DFT results

Calculations on CaZnSi [P63/mmc] with HISS yield a lowest optical phonon frequency at Γ (imaginary shown as negative) of 97.56 1/cm. With DFT-LDA, we obtain for tetragonal CaMgGa3 [I-4m2] a calculated energy gap of 0.00 eV.